DFT results

Calculations on GeBiSbTe4 (Cm, monoclinic) (-2.4% biaxial strain in the (100) plane) with r2SCAN+rVV10 yield a lattice constant a of 29.46 Å, a lattice constant b of 4.162 Å, a lattice constant c of 7.221 Å, a density of 6.878 g/cm³, a mean distance to the nearest neighbour of 2.958 Å and a shortest distance from Sb to its first shell of neighbours of 2.951 Å.

Calculations on monoclinic Ti2HfYN4 (P2/m) with DFT-r2SCAN yield an energy of formation of -1.9 eV/atom.

Calculations on zinc-blende CdSe (F-43m) (+2.25% uniaxial strain along [111]) with WC yield a computed band gap of 0.3 eV. In experiments on unstrained CdSe (zincblende, F-43m), the band gap is 1.7 eV (300 K).

With MACE-MPA-0 (machine-learned potential), we obtain for TiNbPd$_{4}$ (C2/m) a shear modulus (Hill average) of 54.82 GPa, a Young's modulus (Hill average) of 148.3 GPa, a Poisson's ratio (Hill average) of 0.352, a longitudinal speed of sound in a polycrystal of 4.915 km/s, a transverse speed of sound in a polycrystal of 2.348 km/s and an elastic Debye temperature of 313.5 K.

With B1WC, we obtain for α-NbO2 (I41/a) a computed band gap of 1.5 eV. Experimentally, NbO2 (I41/a) has a band gap of 0.88 eV.

With PET-MAD-S 1.6 (machine-learned potential), we obtain for BiAsTe (Pnma) a shear modulus (Hill average) of 16.73 GPa, a Young's modulus (Hill average) of 39.97 GPa, a Poisson's ratio (Hill average) of 0.194, a longitudinal speed of sound in a polycrystal of 2.470 km/s, a transverse speed of sound in a polycrystal of 1.522 km/s and an elastic Debye temperature of 158.2 K.

Calculations on Sc$_{3}$In$_{5}$ (Cmmm) with MACE-MPA-0 (machine-learned potential) (remark: without LO-TO splitting) yield a top optical phonon of 190 cm-1.

With DFT-PBEsol, we obtain for LiHSe (Cc) an energy of formation of -0.6 eV/atom.